Calculated properties

Crystal  Symmetry  Method  Calculated band gap [eV]
TiBa₃P₃  #64  r²SCAN+rVV10  0.00
KTlPb2Cl6  R3  hybrid DFT (HSE06)  4.13
GaFe₁₄Ti  #65  DFT (r2SCAN)  0.00
ScLaS₃  #62  hybrid DFT (HSE06)  0.98
Sc₂YO₄  #63  DFT (r2SCAN)  0.00
Au₂MnMgO₆  #15  hybrid DFT (HSE06)  2.37
KYb(C₂O₄)₂·4H₂O  #15  hybrid DFT (HSE06)  4.62
KGeNbO₅  #15  DFT (r2SCAN)  3.36
C8H8ClN3O5Ru  P-1  hybrid DFT (HSE06)  3.36
Ga₂Ca₆NF  #225  DFT (r2SCAN)  0.00
CsGaMo2O8  P-3m1  hybrid DFT (HSE06)  5.57
Ni(VO)₂(PO₄)₂·4H₂O  #87  hybrid DFT (HSE06)  3.88
PdAu2Bi2  C2/m  DFT (r2SCAN)  0.00
CrBiCa₂O₆  #36  hybrid DFT (HSE06)  2.47
MnCrGeO6  P42nm  hybrid DFT (HSE06)  2.17
ZnIr₂LaCa  #44  DFT (r2SCAN)  0.00